{"compound": "YNiBN", "space_group": "P4/nmm", "method": "r2SCAN", "atomic volume [Å³ per atom]": 11.3}
{"compound": "LaCo6Zn6", "space_group": "Immm", "method": "r2SCAN", "atomic volume [Å³ per atom]": 14.0}